DFT (r2SCAN) run on ZnAu2F8 (P2_1/c, No. 14) finished: electric field gradient (EFG) V_zz at gold nuclei = -26.1 ×10²¹ V/m², quadrupole asymmetry parameter for gold = 0.09
DFT (r2SCAN) run on Co4PtAl5 (P4/mmm, No. 123) finished: electric field gradient (EFG) V_zz at platinum nuclei = -2.10 ×10²¹ V/m², quadrupole asymmetry parameter for platinum = 0.36
DFT (r2SCAN) run on La2IrAgC (P4/mmm, No. 123) finished: electric field gradient (EFG) V_zz at iridium nuclei = -69.0 ×10²¹ V/m², quadrupole asymmetry parameter for iridium = 0.00
DFT (r2SCAN) run on Cu2IrGa (P4/mmm, No. 123) finished: electric field gradient (EFG) V_zz at iridium nuclei = -18.2 ×10²¹ V/m², quadrupole asymmetry parameter for iridium = 0.00
DFT (r2SCAN) run on La2Rh3Ir2B4 (Fmmm, No. 69) finished: electric field gradient (EFG) V_zz at iridium nuclei = 18.5 ×10²¹ V/m², quadrupole asymmetry parameter for iridium = 0.23
DFT (r2SCAN) run on PdPtZn (Cmcm, No. 63) finished: electric field gradient (EFG) V_zz at platinum nuclei = 5.51 ×10²¹ V/m², quadrupole asymmetry parameter for platinum = 0.21
DFT (r2SCAN) run on Hf4IrPd (P4/mcc) finished: electric field gradient (EFG) V_zz at hafnium nuclei = 19.2 ×10²¹ V/m², quadrupole asymmetry parameter for hafnium = 0.75, Hf quadrupolar coupling constant C_Q (absolute value) = 1567 MHz, frequency of the uppermost Hf NQR line = 316 MHz, electric field gradient (EFG) V_zz at iridium nuclei = -18.4 ×10²¹ V/m², quadrupole asymmetry parameter for iridium = 0.00
DFT (r2SCAN) run on RhIrZn4Ge2 (P-6m2, No. 187) finished: electric field gradient (EFG) V_zz at iridium nuclei = -5.20 ×10²¹ V/m², quadrupole asymmetry parameter for iridium = 0.00, Ir quadrupolar coupling constant C_Q (absolute value) = 103 MHz, frequency of the uppermost Ir NQR line = 51.3 MHz
DFT (r2SCAN) run on La2Pt6Si (P-3m1, No. 164) finished: electric field gradient (EFG) V_zz at lanthanum nuclei = 0.79 ×10²¹ V/m², La quadrupolar coupling constant C_Q (absolute value) = 3.92 MHz, frequency of the uppermost La NQR line = 0.840 MHz, electric field gradient (EFG) V_zz at platinum nuclei = -20.2 ×10²¹ V/m², quadrupole asymmetry parameter for platinum = 0.50
r2SCAN+rVV10 run on PtSnBi3 (C2/m, No. 12) finished: electric field gradient (EFG) V_zz at platinum nuclei = -4.49 ×10²¹ V/m², quadrupole asymmetry parameter for platinum = 0.71
r2SCAN+rVV10 run on BaSrPtAl (R3m, No. 160) finished: electric field gradient (EFG) V_zz at platinum nuclei = 14.0 ×10²¹ V/m², quadrupole asymmetry parameter for platinum = 0.00
DFT (r2SCAN) run on Ba4PtAu (P4/mmm, No. 123) finished: electric field gradient (EFG) V_zz at gold nuclei = 1.87 ×10²¹ V/m², quadrupole asymmetry parameter for gold = 0.00, Au quadrupolar coupling constant C_Q (absolute value) = 24.7 MHz, frequency of the uppermost Au NQR line = 12.4 MHz
r2SCAN+rVV10 run on Rb2Hg2SnI4 (I4/mmm) finished: electric field gradient (EFG) V_zz at mercury nuclei = -16.7 ×10²¹ V/m², quadrupole asymmetry parameter for mercury = 0.00
DFT (r2SCAN) run on IrPt2Zn6 (C2/m) finished: electric field gradient (EFG) V_zz at iridium nuclei = 15.6 ×10²¹ V/m², quadrupole asymmetry parameter for iridium = 0.26, Ir quadrupolar coupling constant C_Q (absolute value) = 308 MHz, frequency of the uppermost Ir NQR line = 156 MHz, electric field gradient (EFG) V_zz at platinum nuclei = 14.8 ×10²¹ V/m², quadrupole asymmetry parameter for platinum = 0.26
DFT (r2SCAN) run on Rb3Rh2IrSe6 (C2/m) finished: electric field gradient (EFG) V_zz at iridium nuclei = 7.03 ×10²¹ V/m², quadrupole asymmetry parameter for iridium = 0.00, Ir quadrupolar coupling constant C_Q (absolute value) = 139 MHz, frequency of the uppermost Ir NQR line = 69.3 MHz
DFT (r2SCAN) run on Ba8PtAu2In (P2/m, No. 10) finished: electric field gradient (EFG) V_zz at indium nuclei = 8.08 ×10²¹ V/m², quadrupole asymmetry parameter for indium = 0.66, In quadrupolar coupling constant C_Q (absolute value) = 151 MHz